- K3NaH2O2Cl2 (Pm, No. 6): DFT (PBEsol) E_f -1.59 eV/atom
- Sc3HfAl2C2 (P3m1, No. 156): LAK E_f -0.56 eV/atom
- Ti6CoCuRh4 (I4/mmm, No. 139): HSE06 hybrid DFT (remark: doubtful) E_f -0.70 eV/atom
- 3R-AgGaO2: AM05 E_f -1.26 eV/atom
- PbGe4SSe4 (R3m): HSE06 hybrid DFT E_f -0.24 eV/atom
- Pb3MgSe2Te2 (R3m): optB88-vdW E_f -0.66 eV/atom
- Y3LuAl4 (Im-3m, No. 229): DFT-LDA E_f -0.44 eV/atom
- NiPd3Ag (C2/c, No. 15): SevenNet-l3i5 (machine-learned potential) E_f 0.06 eV/atom